Calculated properties

compound & system & functional & remark & result \\
\hline
Mg substituting for Si at the Σ11 (113)[1-10] symmetric tilt grain boundary in fluorite CoSi2 & 2.13 solute atoms per nm² & PBEsol + Landauer transport & the same calculation in r2SCAN missed its lab check on pure metals' clean boundaries; may not be converged & specific resistance added to the clean boundary's -0.46 fΩ m²; specific resistance 1.41 fΩ m²; mean electron reflection probability 53.4 %; Landauer conductance per area 0.3774 ×10¹⁵ S/m² \\
gaseous ZrHF2⁺ & singlet, cation of: difluorohydridozirconium & ωB97X-D3(BJ) & - & Hirshfeld charge on the Zr atom 1.42 e; Hirshfeld charge on the H atom -0.09 e; Hirshfeld charge on each F atom -0.17 e \\